Formula  Symmetry  Case  Method  Result
BaTl2  P63/mmc  under biaxial strain of +0.5% in the (0001) plane  LDA  strain-induced change in total energy 0.449 meV per atom; average of the two in-plane principal stresses (tension taken as positive) 0.441 GPa
Bi4Sb2Te9  -  sheet, -1% biaxial strain in its plane  PET-OMat-S+D3(BJ) (machine-learned potential)  strain-induced change in total energy 1.299 meV per atom; mean normal membrane stress (tension positive) -0.642 N/m
1T-HfS2  -  under biaxial strain of -2% in the (0001) plane  PET-OMat-S+D3(BJ) (machine-learned potential)  strain-induced change in total energy 9.937 meV per atom; average of the two in-plane principal stresses (tension taken as positive) -3.861 GPa
WRuO4  Cmmm  under biaxial strain of -1% in the (010) plane  PET-MAD-S 1.6 (machine-learned potential)  strain-induced change in total energy 3.995 meV per atom; average of the two in-plane principal stresses (tension taken as positive) -6.014 GPa
zinc-blende HfC  F-43m  uniaxially strained by -1.2% along [111]  rev-vdW-DF2  strain-induced change in total energy 1.066 meV per atom; uniaxial stress (+ tensile, − compressive) -1.749 GPa
TaReSi  Ima2  under biaxial strain of +0.5% in the (100) plane  PET-MAD-S 1.6 (machine-learned potential)  strain-induced change in total energy 0.673 meV per atom; average of the two in-plane principal stresses (tension taken as positive) 1.419 GPa
GaBiO4  P3121  under biaxial strain of -3% in the (0001) plane  GGA-PBE  strain-induced change in total energy 4.116 meV per atom; average of the two in-plane principal stresses (tension taken as positive) -1.059 GPa
W5Ge3Si7  Fmm2  under biaxial strain of +2.25% in the (001) plane  MACE-MPA-0 (machine-learned potential)  strain-induced change in total energy 23.63 meV per atom; average of the two in-plane principal stresses (tension taken as positive) 11.41 GPa